First-principles data

| crystal | system | theory | remark | adsorption energy with surface reaction, referenced to the gas-phase molecule (exothermic negative) [eV] |
|---|---|---|---|---|
| clean p(2×2) Si(100) with tilted (buckled) surface dimers and adsorbed HF | coverage 0.85 per nm², reacted: split into F (on Si) and H (on Si), 1 F-H bond opened | r²SCAN+rVV10 | this method missed its lab check; other products may be lower | -3.12 |
| XeF2 adsorbate on non-crystalline SiO2 with an areal density of 4.1 OH groups per nm² | coverage 0.69 per nm², reacted: split into XeF (on O) and F (on Si), 1 Xe-F bond opened | r²SCAN+rVV10 | this method missed its lab check; one small patch, and a learned potential made the glass; the surface is metastable, as it has a lower form; other products may be lower | -1.10 |